Simulation summary

| compound | space group | method | remark | net moment [μB/atom] |
|---|---|---|---|---|
| Sc6AsS3 | C2/m, monoclinic | r²SCAN | - | 0.00 |
| Y2In2Se5 | P3m1, trigonal | r2SCAN+rVV10 | - | 0.00 |
| CuBCl4 | P-42c, tetragonal | r2SCAN+rVV10 | - | 0.00 |
| Sc2VO4 | C2/m, monoclinic | r2SCAN+U | - | 0.00 |
| ZnSb2 | I4_122, tetragonal | r2SCAN+rVV10 | - | 0.00 |
| InSbTe3 | R3m | r2SCAN+rVV10 | - | 0.00 |
| Ho2Pt2Cd3 | Cmmm, orthorhombic | r²SCAN | 4f moments left out | 0.00 |
| Ti2ZnN | Cmcm, orthorhombic | r2SCAN+rVV10 | - | 0.00 |